Computed values

TlF (space group Cmcm) by r2SCAN+rVV10 -> volumetric mass density 8.53 g/cc, decomposition energy ΔEd (compound minus competing phases) 23 meV/atom, cohesive energy per atom 3.49 eV/atom; vs measured: TlF (Pbcm): cohesive energy 582 kJ/mol (heats of formation); TlF (α): density 8.36 g/cm³
Ta₂VFe₃Sb₃ (space group Imm2, orthorhombic) by r2SCAN+rVV10 -> magnetization M 0.0 μ_B/atom
LuZr₄Pb₃Se (space group P3̄1m, trigonal) by r²SCAN -> incompressibility 100 GPa
LaZrF7 (space group P21/m) by r2SCAN+rVV10 (remark: the crystal is unstable) -> reaction energy for hydrolysis to HF 0.76 eV per H₂O
TiNi₂Cu (space group I4/mmm, tetragonal) by r²SCAN -> atomic volume 12 Å³/atom
LiMnF₄ (space group P2₁/c, monoclinic), gap: HSE06, wavelength: 589, thickness: 500 by r2SCAN+U with independent particles and HSE06's gap, at long wavelengths -> independent-particle refractive index in the long-wavelength limit 1.56, independent-particle birefringence Δn in the long-wavelength limit 0.070
K₉Pb (space group R3̄, rhombohedral) by r²SCAN -> magnetization M 0.1 μ_B/atom
Ta₂ReIr (space group Fm3̄m, cubic) by r²SCAN -> magnetization M 0.0 μ_B/atom
CoCr₂O₇ (space group R3̄c, rhombohedral) by r2SCAN+U -> atomic volume 16 Å³/atom
silver hexathiohypodiphosphate (space group C2/m, monoclinic) by r2SCANh -> E_form -0.3 eV/atom
Cr₅Ge₃ (space group I4/mcm, tetragonal) by r²SCAN -> largest site-resolved magnetic moment 3.04 μ_B, volume magnetization μ0M 0.00 T, magnitude of the spin polarization at the Fermi level 0.0 %
Rb₂CuCrCl₆ (space group P3̄m1, trigonal) by r²SCAN -> μ_0M (r2SCAN) 0.00 T